DFT results

hexagonal Sc₃Au₂Al₃ (P-62m, #189), Au-197 Mossbauer data by DFT-r2SCAN → gold quadrupole splitting Δ 1.67 mm/s, principal component of the electric field gradient at the gold site 15.7 ×10²¹ V/m², electric field gradient asymmetry η at the gold nucleus 0.00
tetragonal LaIr₄B₄ (P4₂/n, #86) by DFT-r2SCAN → lowest of the three principal unscreened plasma energies 1.63 eV, ħω of the lowest plasmon 17.54 eV, spectral extent of optical hyperbolicity 0.00 eV
trigonal Y₂Au₂GeSi (P3m1, #156) by DFT-r2SCAN → principal component of the electric field gradient at the germanium site 1.57 ×10²¹ V/m², abs(C_Q) for Ge 7.45 MHz, highest Ge NQR frequency 1.24 MHz
α-GeTe (R3m, #160) by B3LYP (remark: it relaxed far from the starting structure; from a calculation that gave no moduli) → elastic constant C11 29.0 GPa, elastic constant C12 6.1 GPa, elastic constant C13 0.1 GPa, elastic constant C33 0.1 GPa, elastic constant C44 0.1 GPa, elastic constant C66 11.5 GPa
tetragonal YPd₂Ge₂ (P4/nmm, #129) by DFT-r2SCAN → B/G 4.10
trigonal Sr₃Fe(CN)₃ (P-3, #147) by DFT-r2SCAN → formation energy from the elements -0.6 eV per atom
monoclinic LaAs₂ (Cc, #9), oxygen at the arsenic position (OAs), site 4a at 0.2 0.38 0.1 by DD-RSH-CAM → (+/-) CTL above the VBM 0.63 eV, (+/-) CTL below the CBM 0.24 eV
orthorhombic HfTaCr (Imma, #74) by DFT-r2SCAN → AFM ordering temperature (T_N) 419 K, spin-wave velocity along the slowest direction 26 km s⁻¹
LaHf2Ir2 (I4/mmm) by DFT-r2SCAN → principal component of the electric field gradient at the hafnium site 21.5 ×10²¹ V/m²
a-Se₆₈Sb₁₇S₁₅ by r2SCAN with HSE06's shift → computed optical band gap (Tauc) 1.620 eV, RI at 1550 nm 2.710
cubic CaCu₃Ti₄O₁₂ (Im-3, #204), at 300 K by DFT-r2SCAN → lattice thermal conductivity 6.6 W/m-K, phonon thermal conductivity for a grain size of 100 nm 5.3 W/m-K, phonon thermal diffusivity 2.1 mm²/s
tetragonal CaPt₄Sn₂ (P4₂/mnm, #136) by DFT-r2SCAN → principal component of the electric field gradient at the platinum site 8.26 ×10²¹ V/m², electric field gradient asymmetry η at the platinum nucleus 0.85
monoclinic BaPtAuBi₂ (P2₁/m, #11) by r2SCAN+rVV10 → principal component of the electric field gradient at the platinum site -5.40 ×10²¹ V/m², electric field gradient asymmetry η at the platinum nucleus 0.17
tetragonal Li₃AuO₂ (P4₂/mnm, #136) by DFT-r2SCAN → principal component of the electric field gradient at the gold site -49.8 ×10²¹ V/m², electric field gradient asymmetry η at the gold nucleus 0.07, abs(C_Q) for Au 658 MHz, highest Au NQR frequency 329 MHz
rhombohedral BaPtAuIn (R3m, #160) by DFT-r2SCAN → principal component of the electric field gradient at the platinum site 20.3 ×10²¹ V/m², electric field gradient asymmetry η at the platinum nucleus 0.00
monoclinic Sn₂TeSe₆ (C2/m, #12), antimony at the tin position (SbSn) by DD-RSH-CAM → (+/0) CTL above the VBM 0.30 eV, (+/0) CTL below the CBM 0.33 eV, (0/-) CTL above the VBM 0.45 eV, (0/-) CTL below the CBM 0.18 eV
triclinic Sb₃SeS₃ (P-1, #2) by HSE06 with spin–orbit coupling → thermoelectric power of the undoped crystal along its least conducting principal axis at 300 K 19 μV/K
δ-GaSe (P6₃mc, #186), positive charge carriers (holes) by r2SCAN with spin–orbit coupling → thermopower at 300 K for a doping level of 1e+19 cm⁻³ 241 μV/K
SnSe3 (P21/m) by r2SCAN with spin–orbit coupling (remark: The undoped crystal's own electrons and holes change the coefficient by 10 μV/K or more up to 10²⁰ per cm³ at 300 K, up to 10²⁰ at 600 K and up to 10²¹ at 900 K, and the second set's often at heavier doping and lower temperature too. Those values hang on the overlap, and on giving electrons and holes the same relaxation time. r2SCAN can close a real gap. HSE06 gives these bands no gap) → thermoelectric power of the undoped crystal along its least conducting principal axis at 300 K 9 μV/K, thermoelectric power of the undoped crystal along its least conducting principal axis at 600 K -7 μV/K
GeSb₂Te₄ (0001) (R-3m)/CdSe (10-10) (P6₃mc) heterostructure by r2SCAN+rVV10 with HSE06 band edges (remark: this method missed its lab check) → ΔE_c (GeSb₂Te₄ relative to CdSe) -0.35 eV
C (111) (Fd-3m) deposited on MoS₂ (0001) (R3m) by r2SCAN+rVV10 → closest atomic contact across the interface 3.13 Å
orthorhombic BaAuF (Cmcm, #63), Au-197 Mossbauer data by r2SCAN+rVV10 → gold quadrupole splitting Δ 2.63 mm/s, principal component of the electric field gradient at the gold site 23.3 ×10²¹ V/m², electric field gradient asymmetry η at the gold nucleus 0.62
triclinic C₁₀H₂₀MnO₁₂ (P-1, #2) by r2SCAN with spin–orbit coupling → magnetocrystalline anisotropy K 0.0021 MJ/m³, E_MAE 0.0047 meV per magnetic atom
hexagonal HoAuSn (P6₃mc, #186) by DFT-r2SCAN → principal component of the electric field gradient at the gold site 3.08 ×10²¹ V/m², electric field gradient asymmetry η at the gold nucleus 0.00, abs(C_Q) for Au 40.7 MHz, highest Au NQR frequency 20.4 MHz
Sc3MoC4 (Immm) by DFT-r2SCAN → AFM ordering temperature (T_N) 63 K, Curie-Weiss temperature θ_CW -22 K
LaPtAu11 (C2/m) by DFT-r2SCAN → principal component of the electric field gradient at the platinum site 14.7 ×10²¹ V/m², electric field gradient asymmetry η at the platinum nucleus 0.61
tetragonal NaFeAs (P4/nmm, #129) by DFT-HSE06 → computed E_g^dir 1.44 eV
monoclinic Ba₂Ag₂CuZnF₁₄ (C2/c, #15) by r2SCAN shifted to the HSE06 gap → η_max of an ideal 0.5 μm thick solar cell (direct transitions only) 10.5 %
tetragonal CrPd₆Au (P4/mmm, #123), Au-197 Mossbauer data by DFT-r2SCAN → gold quadrupole splitting Δ 0.25 mm/s, principal component of the electric field gradient at the gold site 2.34 ×10²¹ V/m², electric field gradient asymmetry η at the gold nucleus 0.00
tetragonal TaCo₂Cu (P4/mmm, #123) by r2SCAN with spin–orbit coupling → magnetocrystalline anisotropy K 0.53 MJ/m³, E_MAE 0.080 meV per magnetic atom
orthorhombic Ag₃Sn (Imm2, #44) by DFT-r2SCAN → spectral extent of optical hyperbolicity 0.00 eV
CuIrTe4 (C2/m) by r2SCAN+rVV10 → principal component of the electric field gradient at the iridium site 6.93 ×10²¹ V/m², electric field gradient asymmetry η at the iridium nucleus 0.10